{"formula": "La5Rh15B4", "sg": "P4/mmm", "xc": "r2SCAN", "ρ × λ (worst axis) [×10⁻¹⁶ Ω m²]": 30.3, "charge-current spin polarization Pj [%]": -9}
{"formula": "cubic YMgCu2", "sg": "Fm-3m, No. 225", "xc": "r2SCAN", "atomic volume [Å³/atom]": 18.1}
{"formula": "triclinic NaMnTiS3", "sg": "P-1, No. 2", "xc": "r2SCAN", "Nv at room temperature [cm⁻³]": 3.6e+20, "energy offset ΔE to the next same-spin valence band [eV]": 0.10, "energy separation between the spin-up and spin-down valence-band maxima [eV]": 0.08}
{"formula": "tetragonal Ca2Ni4InSb3", "sg": "P-4m2, No. 115", "xc": "r2SCAN", "unscreened Drude plasma frequency ħω_p [eV]": 4.61, "unscreened plasma energy (minimum over polarisation directions) [eV]": 4.40, "lowest plasmon energy [eV]": 14.53, "−ε1/ε2 at 633 nm": 0.19, "opaque-surface solar absorptance α_sol [%]": 44, "T_vis of a 10 nm film [%]": 43}
{"formula": "hexagonal LaAuSn", "sg": "P63/mmc, No. 194", "xc": "r2SCAN", "interband part of Im ε(ω) at a photon energy of 0.5 eV": 11, "interband part of Im ε(ω) at a photon energy of 0.75 eV": 25, "interband part of Im ε(ω) at a photon energy of 1 eV": 47, "interband part of Im ε(ω) at a photon energy of 1.25 eV": 31, "interband part of Im ε(ω) at a photon energy of 1.5 eV": 29, "interband part of Im ε(ω) at a photon energy of 2 eV": 14}
{"formula": "cubic Hf6Pt7Al16", "sg": "Fm-3m, No. 225", "xc": "r2SCAN", "plasma frequency [eV]": 2.81, "rms Fermi velocity ⟨v_F²⟩^(1/2) [×10⁵ m/s]": 4.20, "product of resistivity and mean free path [×10⁻¹⁶ Ω m²]": 30.8}
{"formula": "tetragonal Ba5Mg4In", "sg": "P4/mmm, No. 123", "xc": "r2SCAN", "atomic volume [Å³/atom]": 41.3}
{"formula": "tetragonal Mg2Rh5ZnB2", "sg": "P4/mbm, No. 127", "xc": "r2SCAN", "real part of the dielectric constant at a wavelength of 633 nm": -0.98, "imaginary part of the dielectric constant at a wavelength of 633 nm": 14}